Simulation summary

PbB2ZrS6 (R-3); SevenNet-l3i5 (machine-learned potential); E$_{form}$ -0.70 eV per atom
trigonal InHfTaC (P-3m1); rev-vdW-DF2; E$_{form}$ -0.64 eV per atom